DFT results

formula  case  theory  remark  result
phosphorus substituted for titanium at the coherent interface between C54-phase TiSi2(001) and oxygen-terminated alpha-quartz SiO2(0001)  one solute atom per 0.59 nm², matched at 1:1 surface cells, rotated by 0.1°, SiO2 strained by -2.9% and -3.4%, with a the shortest axis and c the longest  PBEsol  the same calculation in r2SCAN missed its lab check; an idealized interface, with no sites tried inside the SiO2; the conductor would break within itself first; the fracture surfaces are metastable; the bare oxygen-rich face may have a lower form  Rice-Wang change in work of separation per solute atom, solute on the TiSi2 fracture surface (negative if embrittling) -3.38 eV
amorphous InGaZnO4 (a-InGaZnO4)  O atom (bonded to 1 In and 3 Zn; 3.53 Å from the defect) at an O vacancy holding one H (charge -1; as H on metal; the missing O was bonded to 3 In and 1 Zn; nearest metals Zn at 1.6 Å, In at 2.0 Å, In at 2.3 Å, In at 2.5 Å and Ga at 3.6 Å)  LAK on r2SCAN geometries  such values missed their lab check; a learned potential made the glass; metals trap two of the electrons, and in HSE06 such forms are almost never as stable as charge +1  C_Q (e²qQ/h) of ¹⁷O 2.79 MHz
OH/H-terminated Ge(100)-(2×1) (one of each per dimer, all OH on the same side of the dimer row)  band of the O-H stretch of hydrogen-bonded OH bonded to Ge (one mode per cell) at the reacting site after the step O-H* + Hf(NEtMe)4 → O-Hf(NEtMe)3* + HNEtMe, 1.3 nm² cell  r2SCAN+rVV10  not checked against measurements; this method's intensities are noisy on Si and Ge, and weak ones by twofold or more; the product may have lower forms  surface-normal component of the infrared intensity per cell 320 km/mol
Ru(0001)-(2×2) with 0.25 ML of O in hcp sites  surface Ru atom (bonded to O and 9 Ru, and to Cl of the adsorbate; 1.1 Å below the adsorbate-free surface's top heavy atom; one of 4 alike) beside reacted SiCl4 (split into Cl2Si (on O and Ru) and 2 × Cl (on Ru)), coverage 0.99 per nm²  RPBE ΔSCF on r2SCAN+rVV10 geometries  its lab check passed, but had no case like this; other products may be lower  Ru 3d5/2 binding energy (referenced to the Fermi level, calibrated to one measured line) 280.10 eV; binding energy offset of the ruthenium 3d5/2 photoemission peak from the substrate's own peak 0.11 eV
interstitial H near the SiO2/Si(110) interface  2.2 Å into the Si from interface 1, bonded to 2 Si at charge +1, bonded to 1 Si at charge -1  r2SCAN  one site in one model; a metastable level in HSE06; the same calculation in HSE06 missed its lab check  thermodynamic charge-state transition energy (0/-1) from the top of the silicon valence band 0.49 eV
an adlayer of Cp on Si-terminated tetragonal WSi2(112)  1.66 nm² cell  rev-vdW-DF2  -  electron work function at a surface coverage of 4.2 nm⁻² 4.45 eV; average QTAIM (Bader) charge per adsorbate at 4.2 nm⁻² -0.61 e; electron work function at a surface coverage of 4.8 nm⁻² 4.39 eV; average QTAIM (Bader) charge per adsorbate at 4.8 nm⁻² -0.62 e
an O vacancy with Mg in place of Hf beside it near the interface of amorphous HfO2 on amorphous InGaZnO4  0.0 Å into the amorphous HfO2 from interface 1  HSE06  one site in one model; one charge is only metastable; includes a wider rearrangement of the stack; this method missed its lab check  thermodynamic charge-state transition energy (0/-1) measured from the valence band top of amorphous InGaZnO4 5.08 eV; thermodynamic charge-state transition energy (0/-2) measured from the valence band top of amorphous InGaZnO4 4.08 eV; thermodynamic charge-state transition energy (-1/-2) measured from the valence band top of amorphous InGaZnO4 3.08 eV
an isolated pair of neutral V and Rb atoms  lowest electronic state found, relative to the separate atoms  scalar-relativistic PBE0  not checked against measurements  interaction energy at a separation of 2 Å 2.414 eV; interaction energy at a separation of 2.2 Å 1.226 eV; interaction energy at a separation of 2.4 Å 0.413 eV; interaction energy at a separation of 2.6 Å -0.076 eV; interaction energy at a separation of 2.8 Å -0.371 eV
superlattice of alternating (110) layers of perovskite SrTiO3 and LaAlO3  3 and 1 cation planes in turn, stress-free, space group Pmma, pseudocubic axes a ≤ b  PBEsol on r2SCAN+rVV10 geometries  not checked against measurements  mean Born dynamical charge of titanium in the a direction 6.57 e; mean titanium dynamical effective charge along the b axis 6.57 e; mean titanium Born dynamical charge along c 7.07 e; mean Born dynamical charge of aluminum in the a direction 3.96 e; mean aluminum dynamical effective charge along the b axis 3.96 e; mean aluminum Born dynamical charge along c 2.99 e
a-SiO2 (4.1 OH/nm²)  reaction Mo(CO)6 → Mo(CO)5* + CO at a full inhibitor layer of trimethoxy(phenyl)silane (bound by SiPh(OMe)3 + H* → SiC8H11O2* + CH4O; 2.1 per nm²), less one molecule per cell,, 1.45 nm² cell, gas at 10 Pa  transition-state theory on HSE06-D3(BJ)//r2SCAN+rVV10  not checked against measurements; one patch of a glass that a learned potential made; the reference layer relaxed to a lower form; the slab has a lower form; with estimated vibrations  Arrhenius E_a of the reaction from the adsorbed state at 250 °C 1.32 eV; lg(k/s⁻¹) for the reaction starting from the adsorbed state, 250 °C -0.4; log10 of the back-reaction rate constant in s⁻¹ at 250 °C 7.3; log10(k_des/s⁻¹) of the gaseous product at 250 °C 13.0; log10 of the fraction of impinging molecules that react at 250 °C -9.4
amorphous 2:1:3 indium-gallium-zinc oxide  O atom (bonded to 3 In; to 3 In and 1 Zn without the defect; 1.52 Å from the defect) at an O vacancy holding two H (charge +2; as one H on metal and a hydroxyl; the missing O was bonded to 1 In and 2 Zn; nearest metals Zn at 1.9 Å, In at 2.2 Å, Zn at 2.4 Å, In at 3.1 Å and Zn at 3.6 Å)  LAK on r2SCAN geometries  such values missed their lab check; a learned potential made the glass  C_Q (e²qQ/h) of ¹⁷O 3.47 MHz
Ti adatom on free-standing monolayer 2H-MoS2  -  dielectric-dependent range-separated hybrid r2SCAN  such values missed their lab check  (2+/1+) charge transition level above the VBM 0.66 eV; (2+/1+) charge transition level below the CBM 2.10 eV; ε(+2/+1) − E_vac -6.00 eV; (1+/0) charge transition level above the VBM 1.18 eV; (1+/0) charge transition level below the CBM 1.57 eV; ε(+1/0) − E_vac -5.48 eV